Calculated properties

Sr8RuIrO12 in R-3 by DFT-PBEsol -> enthalpy of formation -2.4 eV atom⁻¹